Crystal  Space group  Functional  ρ_RPA [g/cc]
rhombohedral Hf1 Li2 O6 Te1  R3  derived from the RPA on the volume (on r²SCAN's orbitals)  6.58
hexagonal Au1 Co1 O2  P63/mmc  derived from the RPA on the volume (on r²SCAN's orbitals)  10.79
orthorhombic Ge1 Sc3  Cmcm  derived from the RPA on the volume (on r²SCAN's orbitals)  3.94
monoclinic H1 Re3 Se4  C2/m  derived from the RPA on the volume (on r²SCAN's orbitals)  8.94
Th3OsH4O4  P4/mmm  derived from the RPA on the volume (on r²SCAN's orbitals)  11.08
rhombohedral H1 N1 O3 Si2  R3m  derived from the RPA on the volume (on r²SCAN's orbitals)  1.81
tetragonal H2 N2 O4 Si3  I-42m  derived from the RPA on the volume (on r²SCAN's orbitals)  1.81
tetragonal Ba2 F2 Te1  I4/mmm  derived from the RPA on the volume (on r²SCAN's orbitals)  5.50